[r2SCAN+rVV10] a-Si3N4 with 4.3 NH2 sites and 4.3 NH sites per nm² of surface, surface N atom (bonded to H and 2 Si; donating an H bond to N; 1.7 Å below the adsorbate-free surface's top heavy atom) beside reacted CF3COOH (split into C2F3O2 (on Si) and H (on N)), at a coverage of 0.86/nm² (remark: one small patch, and a learned potential made the glass; the surface is metastable, as it has a lower form; other products may be lower): bond length N-H = 1.01 Å, shortest bond length N-Si = 1.69 Å, longest bond length N-Si = 1.71 Å, hydrogen-bond length from H to its acceptor (donated to N) = 2.06 Å
[r2SCAN+rVV10] α-cristobalite SiO2(101) with 4.9 single silanols per nm², N atom (in AlClH2N; bonded to 2 H and Al; accepting an H bond from O) of the adsorbed product of the step O-AlCl2* + NH3 → O-AlCl(NH2)* + HCl (earlier: AlCl3 monomer binds at O-H and loses Cl as HCl), coverage 0.61 per nm² (remark: the product may have lower forms): bond length N-H = 1.01 Å, bond length N-Al = 1.82 Å, hydrogen-bond length from H to its acceptor (accepted from O) = 1.72 Å, height above the adsorbate-free surface's top heavy atom = 1.5 Å
[r2SCAN+rVV10] am-HfO2 with a surface OH concentration of 6.7 per nm², N atom (in C8H25HfN4; bonded to H, 2 C and Hf; donating an H bond to O) of reacted Hf(NMe2)4 (turned into C8H25HfN4 (with H from the slab, on Hf and O)), at a coverage of 0.84/nm² (remark: one small patch, and a learned potential made the glass; other products may be lower): bond length N-H = 1.04 Å, bond length N-C = 1.47 Å, bond length N-Hf = 2.36 Å, hydrogen-bond length from H to its acceptor (donated to O) = 1.78 Å, height above the adsorbate-free surface's top heavy atom = 0.8 Å
[r2SCAN+rVV10] am-Al2O3 with a surface OH concentration of 7.2 per nm², N atom (bonded to H, N and C; donating an H bond to O) of intact adsorbed benzotriazole, at a coverage of 0.90/nm² (remark: one small patch, and a learned potential made the glass; the surface is metastable, as it has a lower form): bond length N-H = 1.08 Å, bond length N-N = 1.32 Å, bond length N-C = 1.36 Å, hydrogen-bond length from H to its acceptor (donated to O) = 1.54 Å, height above the adsorbate-free surface's top heavy atom = 0.5 Å
[r2SCAN+rVV10] pristine Mo(110), N atom (in NH2; bonded to 2 H, and to 2 Mo of the surface) of the adsorbed product of the step NH3 → NH2* + H* (NH3 dissociates at a bond to H), at a coverage of 0.89/nm² (remark: the product may have lower forms): bond length N-H = 1.02 Å, shortest bond length N-Mo (to the surface) = 2.16 Å, longest bond length N-Mo (to the surface) = 2.17 Å, height above the adsorbate-free surface's top heavy atom = 1.8 Å
[r2SCAN+rVV10] NH2/H-terminated AlN(10-10) (one NH2 on each top-layer Al, one H on each top-layer N), surface N atom (bonded to H and Al, and to Mo of the adsorbate; level with the adsorbate-free surface's top heavy atom) beside the adsorbed product of the step N-H* + MoO2Cl2 → N-MoO2Cl* + HCl, at a coverage of 1.08/nm² (remark: the product may have lower forms): bond length N-H = 1.02 Å, bond length N-Al = 1.84 Å, bond length N-Mo (to the adsorbate) = 1.93 Å
[r2SCAN+rVV10] GaN(10-10), with one NH2 on each top Ga and one H on each top N, surface N atom (bonded to H and Ga, and to Mo of the adsorbate; 0.1 Å above the adsorbate-free surface's top heavy atom) beside the adsorbed product of the step N-H* + MoO2Cl2 → N-MoO2Cl* + HCl, coverage 1.01 per nm² (remark: the product may have lower forms): bond length N-H = 1.02 Å, bond length N-Ga = 1.90 Å, bond length N-Mo (to the adsorbate) = 1.93 Å
[r2SCAN+rVV10] pristine Ru(0001), N atom (bonded to H and 2 C, and to Ru of the surface) of intact adsorbed HNMe2, at a coverage of 0.99/nm²: bond length N-H = 1.02 Å, bond length N-C = 1.47 Å, bond length N-Ru (to the surface) = 2.23 Å, height above the adsorbate-free surface's top heavy atom = 2.3 Å